DFT-PBEsol predicts that NaAlAsH (P63mc) (at 3 GPa) (remark: without LO-TO splitting) has an ω_max(Γ) of 1660 1/cm. DFT (r2SCAN) predicts that Sn4SiGe3 (Pmm2) (+4.5% shear strain between [001] and [100]) (remark: without LO-TO splitting) has an ω_max(Γ) of 349 1/cm. DFT (r2SCAN) predicts that Ba4Y3LuO10 (Cm) (-3% biaxial strain in the (010) plane) (remark: without LO-TO splitting) has an ω_max(Γ) of 725 1/cm. PET-OMat-S (machine-learned potential) gives Sc2Au3Ag (P4mm) (remark: without LO-TO splitting) an ω_max(Γ) of 227 1/cm. DFT-PBEsol predicts that ordered Hg0.2Zn0.8S (I-4) (+0.8% biaxial strain in the (001) plane) (remark: without LO-TO splitting) has an ω_max(Γ) of 323 1/cm. DFT (r2SCAN) gives ordered Cd0.5Zn0.5GeBi2 (I-4) (-1.5% biaxial strain in the (001) plane) (remark: without LO-TO splitting) an ω_max(Γ) of 190 1/cm. PET-MAD-S 1.6+D3(BJ) (machine-learned potential) gives InGaSe2 (P3m1) (remark: without LO-TO splitting) an ω_max(Γ) of 268 1/cm. DFT (r2SCAN) gives CsKCdO2 (C2/m) (remark: without LO-TO splitting) an ω_max(Γ) of 506 1/cm.